Simulation summary

## RbGa$_{3}$O$_{5}$ (space group #57)
DFT (r2SCAN) results
shear modulus μ: 72 GPa
E-modulus: 185 GPa

## NaLiNd$_{7}$Al$_{3}$O$_{16}$ (space group #8)
GW (G0W0 from r²SCAN) results
remark: 4f levels left out
calculated energy gap: 4.60 eV